Calculated properties

Within r2SCAN+rVV10, Li3Ti3VPt4In4 in R3m is found to have a formation energy of -0.7 eV per atom.

TaOBr2 in C2/m was studied in vdW-DF-cx, where its formation energy equals -1.4 eV per atom.

the cobalt gallium germanide Co2GaGe2 in P-3m1 was studied in r2SCAN meta-GGA, where its formation energy equals -0.1 eV per atom.

Within r2SCAN+rVV10, the iridium boride IrB in F-43m is found to have a formation energy of 0.1 eV per atom.

Within r2SCANh, MgZnIn4Ge2N8 in P1 is found to have a formation energy of -0.3 eV per atom.

Within r2SCAN+rVV10, Cs2In2TeS3 in C2/c is found to have a formation energy of -1.1 eV per atom.

LaAcSb2 in R-3m was studied in r2SCAN meta-GGA, where its formation energy equals -1.5 eV per atom.

the calcium tantalum silicide Ca3Ta2Si in P4/nmm was studied in r2SCAN meta-GGA, where its formation energy equals -0.2 eV per atom.

Within r2SCAN meta-GGA, the tin telluride Sn5Te6 in R-3m is found to have a formation energy of -0.2 eV per atom.

Within r2SCAN meta-GGA, Fe2CoRh intermetallic in P4/mmm is found to have a formation energy of -0.2 eV per atom.

Within r2SCAN meta-GGA, the magnesium zinc oxide MgZn2O3 in Immm is found to have a formation energy of -2.0 eV per atom.

Within r2SCAN meta-GGA, RhAl3 intermetallic in P63/mmc is found to have a formation energy of -0.7 eV per atom.